[r2SCAN+rVV10] Cu(HSeO3)2·2H2O [P2_1/c, #14]: highest phonon frequency = 3587 cm-1, highest longitudinal phonon frequency at gamma = 3587 cm-1, mean phonon frequency = 827 cm-1, Debye temperature of the mean phonon frequency = 1586 K, widest phonon gap = 1219 cm-1, zero point energy = 153.7 meV/atom
[r²SCAN] RbGa3Se2O6F6 [P6_3mc, #186]: highest phonon frequency = 901 cm-1, highest longitudinal phonon frequency at gamma = 901 cm-1, mean phonon frequency = 330 cm-1, Debye temperature of the mean phonon frequency = 633 K, widest phonon gap = 217 cm-1, zero point energy = 61.4 meV/atom
[r2SCAN+rVV10] V2O5 [C2/m, #12]: highest phonon frequency = 1103 cm-1, highest longitudinal phonon frequency at gamma = 1100 cm-1, mean phonon frequency = 425 cm-1, Debye temperature of the mean phonon frequency = 814 K, widest phonon gap = 0 cm-1, zero point energy = 79.0 meV/atom
[r2SCAN+rVV10] SnY2Se4 [C2/m, #12]: highest phonon frequency = 239 cm-1, highest longitudinal phonon frequency at gamma = 239 cm-1, mean phonon frequency = 123 cm-1, Debye temperature of the mean phonon frequency = 235 K, widest phonon gap = 0 cm-1, zero point energy = 22.8 meV/atom
[r2SCAN+U] V2SrO5 [Pmmn, #59]: highest phonon frequency = 1006 cm-1, highest longitudinal phonon frequency at gamma = 1004 cm-1, mean phonon frequency = 382 cm-1, Debye temperature of the mean phonon frequency = 733 K, widest phonon gap = 156 cm-1, zero point energy = 71.1 meV/atom
[r2SCAN+rVV10] Y5AgSe8 [F-43m]: highest phonon frequency = 252 cm-1, highest longitudinal phonon frequency at gamma = 252 cm-1, mean phonon frequency = 134 cm-1, Debye temperature of the mean phonon frequency = 257 K, widest phonon gap = 0 cm-1, zero point energy = 24.9 meV/atom
[r2SCAN+U] Mn2VSbO6 [P21/c]: highest phonon frequency = 734 cm-1, highest longitudinal phonon frequency at gamma = 722 cm-1, mean phonon frequency = 349 cm-1, Debye temperature of the mean phonon frequency = 670 K, widest phonon gap = 0 cm-1, zero point energy = 64.9 meV/atom
[r2SCAN+rVV10] CuI [P-3m1, #164]: highest phonon frequency = 177 cm-1, highest longitudinal phonon frequency at gamma = 175 cm-1, mean phonon frequency = 96 cm-1, Debye temperature of the mean phonon frequency = 184 K, widest phonon gap = 19 cm-1, zero point energy = 17.8 meV/atom; vs measured: CuI (zincblende, F-43m): zone-centre LO phonon = 151 cm⁻¹ (40 K), Debye temperature = 181 K
[r²SCAN] In2Pd8Se [P4/mmm, #123]: highest phonon frequency = 229 cm-1, mean phonon frequency = 130 cm-1, Debye temperature of the mean phonon frequency = 250 K, widest phonon gap = 0 cm-1, zero point energy = 24.2 meV/atom, isochoric specific heat at 298 K = 0.228 J/(g K)
[r2SCAN+rVV10] Ag2N4H12SO4 [P-42_1c, #114]: highest phonon frequency = 3462 cm-1, mean phonon frequency = 1133 cm-1, Debye temperature of the mean phonon frequency = 2173 K, widest phonon gap = 1584 cm-1, zero point energy = 210.6 meV/atom, isochoric specific heat at 298 K = 0.693 J/(g K)
[r2SCAN+rVV10] Sn2GeTe3 [Immm, #71] (remark: has imaginary modes; may be too low, without LO-TO splitting): highest phonon frequency = 151 cm-1
[r²SCAN] Al2BaSi2O8 [P2_1/c, #14]: highest phonon frequency = 1129 cm-1, highest longitudinal phonon frequency at gamma = 1129 cm-1, mean phonon frequency = 488 cm-1, Debye temperature of the mean phonon frequency = 937 K, widest phonon gap = 119 cm-1, zero point energy = 90.8 meV/atom
[r²SCAN] Al3Ru2 [I4/mmm, #139]: highest phonon frequency = 432 cm-1, mean phonon frequency = 261 cm-1, Debye temperature of the mean phonon frequency = 500 K, widest phonon gap = 23 cm-1, zero point energy = 48.5 meV/atom, isochoric specific heat at 298 K = 0.382 J/(g K)
[r²SCAN] WY2O6 [P2_12_12_1, #19]: highest phonon frequency = 848 cm-1, highest longitudinal phonon frequency at gamma = 848 cm-1, mean phonon frequency = 359 cm-1, Debye temperature of the mean phonon frequency = 688 K, widest phonon gap = 65 cm-1, zero point energy = 66.7 meV/atom
[r2SCAN+rVV10] Fe5K7S10 [C2/c, #15]: highest phonon frequency = 395 cm-1, highest longitudinal phonon frequency at gamma = 394 cm-1, mean phonon frequency = 181 cm-1, Debye temperature of the mean phonon frequency = 347 K, widest phonon gap = 36 cm-1, zero point energy = 33.6 meV/atom
[r²SCAN] KCr3Se3 [P63/m]: highest phonon frequency = 285 cm-1, mean phonon frequency = 157 cm-1, Debye temperature of the mean phonon frequency = 302 K, widest phonon gap = 19 cm-1, zero point energy = 29.3 meV/atom, isochoric specific heat at 298 K = 0.382 J/(g K)